DFT results

compound  system  method  remark  minimum principal strain of the electrode matched to the film (tensile positive) [%]  max. principal electrode strain for lattice matching to the film (tensile > 0) [%]
shorted capacitor of tetragonal (P42/nmc) ZrO2 (100) between O-ended IrO2(100) electrodes  8 cation planes thick, clamped to the polar phase's lattice, pseudocubic indices, fourfold axis in the plane along the polar phase's long axis, rutile IrO2 strained to fit the film, single domain  r²SCAN+rVV10  not checked against measurements  -4.2  -2.5
short-circuited Re/wz-ZnO/Re heterostructure with all layers (0001)-oriented  8 cation layers, hcp Re electrodes strained to the film's in-plane lattice, single domain  r²SCAN+rVV10  not checked against measurements  1.4  1.4
short-circuited W(110)/wurtzite Al0.75Y0.25N(0001)/W(110) capacitor  d = 8 cation planes, chain-ordered alloy (zigzag chains of the minority cation), bcc W with in-plane lattice fixed to the film's, single domain  r²SCAN+rVV10  not checked against measurements  -5.4  1.9
TiN(111)(N-terminated)/ZrO2(001)/TiN(111)(N-terminated) supercell in short circuit, with ZrO2 in the monoclinic P21/c phase  8 cation planes thick, clamped to the polar phase's lattice, twofold axis a along the polar phase's long axis, rock-salt TiN strained to fit the film, abrupt single-domain model  r²SCAN+rVV10  not checked against measurements  1.7  1.9